DFT-r2SCAN gives KLi6RhO6 (R-3m, rhombohedral) an absolute value of the nuclear quadrupole coupling constant of oxygen of 5.26 MHz and a highest pure quadrupole resonance frequency of oxygen of 1.55 MHz.